Q: What does GGA-PBE give for MoHfN2 in P-6m2?
A: The D(E) averaged from about 0.2 eV below to about 0.2 eV above EF is 0.634 states/eV per atom.

Task: estimate the GGA-PBE result for NbZrBa2O6 in P4/mmm (+2% strain along the [100] axis, no transverse cell relaxation).
Answer: D(E) averaged from about 0.2 eV below to about 0.2 eV above EF 0.238 states/eV per atom, strain energy per atom 4.981 meV/atom and stress along the uniaxial loading direction (positive for tension) 5.265 GPa

Task: estimate the vdW-DF2 result for ZrWSe2Te2 in P3m1.
Answer: D(E) averaged from about 0.2 eV below to about 0.2 eV above EF 0.419 states/eV per atom

Q: What does PBEsol+SOC give for ZrMoSeSTe2 in P3m1?
A: The D(E) averaged from about 0.2 eV below to about 0.2 eV above EF is 0.513 states/eV per atom.

Task: estimate the PBE+D3(BJ) result for BiBaSe2Br in I4mm.
Answer: D(E) averaged from about 0.2 eV below to about 0.2 eV above EF 0.258 states/eV per atom, elastic stiffness coefficient c11 47.38 GPa, elastic stiffness coefficient c12 34.78 GPa, elastic stiffness coefficient c13 7.59 GPa, elastic stiffness coefficient c33 32.58 GPa and elastic stiffness coefficient c44 -8.77 GPa

Q: What does r²SCAN give for BaN2 in C2/c (-1.2% uniaxial strain along [100])?
A: The D(E) averaged from about 0.2 eV below to about 0.2 eV above EF is 0.483 states/eV per atom, the strain energy per atom is 0.429 meV/atom and the stress along the uniaxial loading direction (positive for tension) is -0.617 GPa.

Task: estimate the GGA-PBEsol result for Li2AgNbO4 in P-6m2 (at 12 GPa).
Answer: D(E) averaged from about 0.2 eV below to about 0.2 eV above EF 0.181 states/eV per atom

Task: estimate the GGA-PBE result for VTaS5 in Pm (at a pressure of 7.5 GPa) (remark: doubtful: it relaxed to a cell whose proportions differ from the given one's by over 8%).
Answer: D(E) averaged from about 0.2 eV below to about 0.2 eV above EF 0.376 states/eV per atom